Na$_4$CoO$_4$ (space group #2), N$_{O}$ (site 4 of 4), on 1 of 16 sublattice sites by r2SCAN+rVV10 (remark: not the ground state) -> net spin magnetic moment per cell 19 Bohr magnetons, maximum spin magnetic moment on a single atom 3.067 Bohr magnetons
RuRh$_2$Co (space group #123), neutral Rh$_{Ru}$, 32 atoms/cell by r²SCAN (remark: doubtful) -> net spin magnetic moment per cell 20.43 Bohr magnetons
Sr$_2$MgS$_3$ (space group #164), neutral Va$_{Mg}$, 24 atoms/cell by GGA-PBEsol (remark: doubtful: the moment doesn't fit the electron count, so bands are partly filled on this k-mesh) -> net spin magnetic moment per cell 0.994 Bohr magnetons, maximum spin magnetic moment on a single atom 0.120 Bohr magnetons
CrRh2Ni5 (space group Pbam), neutral Ni vacancy (site 1 of 3), 32-atom cell by HSE (remark: doubtful: the cells may be in different spin or electronic states, so their differences needn't come from the stated change) -> net spin magnetic moment per cell 34.26 Bohr magnetons
VBr$_2$I (space group #63), Cl$_{Br}$, on 1 of 16 sublattice sites by HISS -> net spin magnetic moment per cell 16 Bohr magnetons, maximum spin magnetic moment on a single atom 1.942 Bohr magnetons
MgV3O4F4 (space group Pm), neutral V vacancy (next to 6 O), 24-atom cell by GGA-PBEsol -> net spin magnetic moment per cell 4.998 Bohr magnetons, maximum spin magnetic moment on a single atom 1.424 Bohr magnetons
TaMoS$_2$Te$_2$ (space group #156), Se$_{S}$ (site 2 of 4), on 1 of 12 sublattice sites by HSE -> net spin magnetic moment per cell 4.824 Bohr magnetons, maximum spin magnetic moment on a single atom 0.462 Bohr magnetons
Rb$_2$NaRhBr$_6$ (space group #164), neutral Va$_{Rb}$, 30 atoms/cell by r2SCAN+rVV10 -> net spin magnetic moment per cell 1 Bohr magnetons, maximum spin magnetic moment on a single atom 0.206 Bohr magnetons
AlBN$_2$ (space group #156), Si$_{B}$, on 1 of 9 sublattice sites by r²SCAN -> net spin magnetic moment per cell 0.999 Bohr magnetons, maximum spin magnetic moment on a single atom 0.095 Bohr magnetons
HfS$_2$ (space group #141), P$_{S}$, on 1 of 16 sublattice sites by r²SCAN (remark: doubtful) -> net spin magnetic moment per cell 0.368 Bohr magnetons, maximum spin magnetic moment on a single atom 0.117 Bohr magnetons
NaAgV$_2$O$_4$F$_4$ (space group #13), Zr$_{V}$, on 1 of 8 sublattice sites by GGA-PBEsol -> net spin magnetic moment per cell 1 Bohr magnetons, maximum spin magnetic moment on a single atom 0.221 Bohr magnetons
Ag4CdGe2S7 (space group Cc), As substituting for S (site 2 of 7), 1 in 14 by GGA-PBEsol (remark: doubtful: the moment doesn't fit the electron count, so bands are partly filled on this k-mesh) -> net spin magnetic moment per cell 0.556 Bohr magnetons, maximum spin magnetic moment on a single atom 0.124 Bohr magnetons
ordered In$_{0.625}$Ga$_{0.375}$As (space group #156), Fe$_{Ga}$, on 1 of 6 sublattice sites by GGA-PBEsol (remark: doubtful: the moment doesn't fit the electron count, so bands are partly filled on this k-mesh) -> net spin magnetic moment per cell 3.659 Bohr magnetons, maximum spin magnetic moment on a single atom 2.900 Bohr magnetons
A-type Y$_2$O$_3$ (space group #164), Na$_{Y}$, on 1 of 18 sublattice sites by MS0 -> net spin magnetic moment per cell 1.972 Bohr magnetons, maximum spin magnetic moment on a single atom 0.124 Bohr magnetons
chalcopyrite CuAlSe$_2$, Mn$_{Al}$, on 1 of 8 sublattice sites by r²SCAN -> net spin magnetic moment per cell 4.005 Bohr magnetons, maximum spin magnetic moment on a single atom 4.244 Bohr magnetons
Sr2PbO4-type Cd$_2$SnO$_4$, Au$_{Sn}$, on 1 of 4 sublattice sites by GGA-PBEsol (remark: doubtful) -> net spin magnetic moment per cell 0.438 Bohr magnetons, maximum spin magnetic moment on a single atom 0.159 Bohr magnetons